wurtzite AlN alloyed with La at 4.17% of the cation sites, fully relaxed, single Al46La2N48 SQS by GGA-PBEsol => static dielectric constant perpendicular to c at fixed strain 9.18, static k value along c at fixed strain 11.02